Computed values

1. La$_{2}$Y$_{2}$Si$_{2}$O in I4/mmm, tetragonal: r2SCAN volume-normalized absorption cross section of a small nanosphere in water (400–700 nm) 17 μm²/μm³, volume-normalized absorption cross section of a small nanosphere in water (700–1350 nm) 6.3 μm²/μm³
2. Ba4TeSeI2 in P2/m, No. 10: r2SCAN+rVV10 volume-normalized absorption cross section of a small nanosphere in water (400–700 nm) 4.7 μm²/μm³, volume-normalized absorption cross section of a small nanosphere in water (700–1350 nm) 37 μm²/μm³
3. Ca$_{2}$Ni$_{3}$CuSb$_{4}$ in P-4m2, tetragonal: r2SCAN volume-normalized absorption cross section of a small nanosphere in water (400–700 nm) 19 μm²/μm³, volume-normalized absorption cross section of a small nanosphere in water (700–1350 nm) 9.3 μm²/μm³
4. Y$_{4}$As$_{3}$S in I4/mmm, tetragonal: r2SCAN volume-normalized absorption cross section of a small nanosphere in water (400–700 nm) 9.9 μm²/μm³, volume-normalized absorption cross section of a small nanosphere in water (700–1350 nm) 14 μm²/μm³
5. CaTiNbIr2 in I-4m2: r2SCAN volume-normalized absorption cross section of a small nanosphere in water (400–700 nm) 14 μm²/μm³, volume-normalized absorption cross section of a small nanosphere in water (700–1350 nm) 7.3 μm²/μm³
6. BiNb$_{3}$Te$_{3}$ in P6$_{3}$/m, hexagonal: r2SCAN+rVV10 volume-normalized absorption cross section of a small nanosphere in water (400–700 nm) 11 μm²/μm³, volume-normalized absorption cross section of a small nanosphere in water (700–1350 nm) 4.6 μm²/μm³
7. Sr$_{5}$Au$_{6}$ in Cmmm, orthorhombic: r2SCAN volume-normalized absorption cross section of a small nanosphere in water (400–700 nm) 30 μm²/μm³, volume-normalized absorption cross section of a small nanosphere in water (700–1350 nm) 10 μm²/μm³
8. Ca$_{2}$NiAl$_{4}$Sn$_{2}$ in I4/mmm, tetragonal: r2SCAN volume-normalized absorption cross section of a small nanosphere in water (400–700 nm) 8.9 μm²/μm³, volume-normalized absorption cross section of a small nanosphere in water (700–1350 nm) 4.3 μm²/μm³
9. ScMn$_{2}$SiC in Cmcm, orthorhombic: r2SCAN volume-normalized absorption cross section of a small nanosphere in water (400–700 nm) 15 μm²/μm³, volume-normalized absorption cross section of a small nanosphere in water (700–1350 nm) 5.5 μm²/μm³
10. Ca4Mg3Zn in P4/mmm: r2SCAN volume-normalized absorption cross section of a small nanosphere in water (400–700 nm) 34 μm²/μm³, volume-normalized absorption cross section of a small nanosphere in water (700–1350 nm) 7.5 μm²/μm³
11. BaSrAuSi3 in Fmmm: r2SCAN volume-normalized absorption cross section of a small nanosphere in water (400–700 nm) 11 μm²/μm³, volume-normalized absorption cross section of a small nanosphere in water (700–1350 nm) 5.6 μm²/μm³
12. HfZrIn in I4mm, tetragonal: r2SCAN volume-normalized absorption cross section of a small nanosphere in water (400–700 nm) 12 μm²/μm³, volume-normalized absorption cross section of a small nanosphere in water (700–1350 nm) 4.4 μm²/μm³
13. SrY$_{2}$Sn$_{9}$ in P4/mmm, tetragonal: r2SCAN volume-normalized absorption cross section of a small nanosphere in water (400–700 nm) 11 μm²/μm³, volume-normalized absorption cross section of a small nanosphere in water (700–1350 nm) 2.2 μm²/μm³
14. Zr$_{3}$Ru$_{3}$Ge$_{2}$B in P-62m, hexagonal: r2SCAN volume-normalized absorption cross section of a small nanosphere in water (400–700 nm) 9.9 μm²/μm³, volume-normalized absorption cross section of a small nanosphere in water (700–1350 nm) 3.5 μm²/μm³
15. Y5Cu2Sb in I4/mcm: r2SCAN volume-normalized absorption cross section of a small nanosphere in water (400–700 nm) 25 μm²/μm³, volume-normalized absorption cross section of a small nanosphere in water (700–1350 nm) 6.3 μm²/μm³
16. ordered NbW$_{0.5}$Mo$_{0.5}$ in F-43m, cubic: r2SCAN volume-normalized absorption cross section of a small nanosphere in water (400–700 nm) 11 μm²/μm³, volume-normalized absorption cross section of a small nanosphere in water (700–1350 nm) 4.1 μm²/μm³
17. Ta4Ru2N in Fd-3m: r2SCAN volume-normalized absorption cross section of a small nanosphere in water (400–700 nm) 12 μm²/μm³, volume-normalized absorption cross section of a small nanosphere in water (700–1350 nm) 3.9 μm²/μm³
18. RhPd$_{6}$Zn$_{5}$ in Cmmm, orthorhombic: r2SCAN volume-normalized absorption cross section of a small nanosphere in water (400–700 nm) 18 μm²/μm³, volume-normalized absorption cross section of a small nanosphere in water (700–1350 nm) 3.9 μm²/μm³
19. SrIrZn$_{2}$Ga in P4/mmm, tetragonal: r2SCAN volume-normalized absorption cross section of a small nanosphere in water (400–700 nm) 8.3 μm²/μm³, volume-normalized absorption cross section of a small nanosphere in water (700–1350 nm) 2.8 μm²/μm³
20. Y$_{3}$Cu$_{2}$Zn$_{7}$ in R-3m, rhombohedral: r2SCAN volume-normalized absorption cross section of a small nanosphere in water (400–700 nm) 27 μm²/μm³, volume-normalized absorption cross section of a small nanosphere in water (700–1350 nm) 3.8 μm²/μm³
21. Y$_{4}$Pt$_{2}$Zn in R-3m, rhombohedral: r2SCAN volume-normalized absorption cross section of a small nanosphere in water (400–700 nm) 31 μm²/μm³, volume-normalized absorption cross section of a small nanosphere in water (700–1350 nm) 6.6 μm²/μm³
22. SnTeI$_{6}$ in C2/m, monoclinic: r2SCAN+rVV10 volume-normalized absorption cross section of a small nanosphere in water (400–700 nm) 25 μm²/μm³, volume-normalized absorption cross section of a small nanosphere in water (700–1350 nm) 4.3 μm²/μm³
23. RhPt in R-3m: r2SCAN volume-normalized absorption cross section of a small nanosphere in water (400–700 nm) 7.4 μm²/μm³, volume-normalized absorption cross section of a small nanosphere in water (700–1350 nm) 1.5 μm²/μm³
24. LaNiGa$_{2}$ in R-3m, rhombohedral: r2SCAN volume-normalized absorption cross section of a small nanosphere in water (400–700 nm) 22 μm²/μm³, volume-normalized absorption cross section of a small nanosphere in water (700–1350 nm) 7.2 μm²/μm³
25. Sr$_{4}$AgAu$_{3}$ in Pmm2, orthorhombic: r2SCAN volume-normalized absorption cross section of a small nanosphere in water (400–700 nm) 38 μm²/μm³, volume-normalized absorption cross section of a small nanosphere in water (700–1350 nm) 8.3 μm²/μm³
26. Zr3IrPtAuZn3 in P-6: r2SCAN volume-normalized absorption cross section of a small nanosphere in water (400–700 nm) 14 μm²/μm³, volume-normalized absorption cross section of a small nanosphere in water (700–1350 nm) 5.7 μm²/μm³
27. B2 YCd in Pm-3m, cubic: r2SCAN volume-normalized absorption cross section of a small nanosphere in water (400–700 nm) 18 μm²/μm³, volume-normalized absorption cross section of a small nanosphere in water (700–1350 nm) 6.2 μm²/μm³
28. Pd$_{9}$Ga$_{2}$Sb in P4/mmm, tetragonal: r2SCAN volume-normalized absorption cross section of a small nanosphere in water (400–700 nm) 12 μm²/μm³, volume-normalized absorption cross section of a small nanosphere in water (700–1350 nm) 2.8 μm²/μm³
29. Ca3RhIn3Ge2 in P-62m: r2SCAN volume-normalized absorption cross section of a small nanosphere in water (400–700 nm) 16 μm²/μm³, volume-normalized absorption cross section of a small nanosphere in water (700–1350 nm) 5.5 μm²/μm³
30. Eu$_{2}$Sc$_{2}$Sn$_{2}$O in I4/mmm, tetragonal: r2SCAN volume-normalized absorption cross section of a small nanosphere in water (400–700 nm) 18 μm²/μm³, volume-normalized absorption cross section of a small nanosphere in water (700–1350 nm) 5.5 μm²/μm³
31. MgIn$_{4}$ in I4/m, tetragonal: r2SCAN volume-normalized absorption cross section of a small nanosphere in water (400–700 nm) 3.4 μm²/μm³, volume-normalized absorption cross section of a small nanosphere in water (700–1350 nm) 0.90 μm²/μm³
32. Nb$_{3}$Ru$_{2}$Au in P4/mmm, tetragonal: r2SCAN volume-normalized absorption cross section of a small nanosphere in water (400–700 nm) 9.5 μm²/μm³, volume-normalized absorption cross section of a small nanosphere in water (700–1350 nm) 3.5 μm²/μm³